| formula | symmetry | case | functional | remark | result |
|---|---|---|---|---|---|
| alpha-quartz GeO2 | P3121 | F on O's site next to Hf on Ge's site, charge 0, spin 1/2, about C1 symmetry, nucleus: O with 2 Ge at 1.74 to 1.77 Å, 1.77 Å from the atom with the most spin, the lower in isotropic coupling's size of 2 such | r2SCAN on HSE06 geometries | this charge is never the stable one | ¹⁷O quadrupole coupling constant -7.51 MHz; atomic spin population (Voronoi partitioning) 0.066 electrons |
| reaction 8/3 Ni2Al3(s) + NiCp(NO)(g) → 1/3 Al2O3(s) + 19/3 NiAl(s) + AlN(s) + 15/4 C(s) + 5/4 CH4(g) | - | - | optB88-vdW//rev-vdW-DF2 | this method missed its lab check, putting depositions too far uphill | reaction energy from total electronic energies -10.93 eV; reaction free energy at 200 °C with each gas at 1 bar -10.79 eV; reaction free energy at 300 °C with each gas at 1 bar -10.75 eV; reaction free energy at 400 °C with each gas at 1 bar -10.71 eV |
| a-InGaZnO$_4$ obtained at a quenching rate of 3 K ps⁻¹ | - | O atom (bonded to 2 In and 1 Zn; 3.79 Å from the defect) at an O vacancy (charge +2; the missing O was bonded to 1 Ga and 2 Zn; nearest metals Zn at 2.1 Å, Ga at 2.1 Å, Zn at 2.9 Å, In at 2.9 Å and Ga at 3.1 Å) | LAK on r2SCAN geometries | such values missed their lab check; a learned potential made the glass; includes a lasting rearrangement of the glass | ¹⁷O NMR quadrupolar coupling parameter C_Q 4.23 MHz |
| SiF$_3$(ads) on CoSi$_2$(110) with Co/Si termination | - | - | optB88-vdW//rev-vdW-DF2 | the same calculation in rev-vdW-DF2 missed its lab check | ΔE$_f$ (vs. HF(g), SiH$_4$(g), H$_2$(g)) -4.78 eV |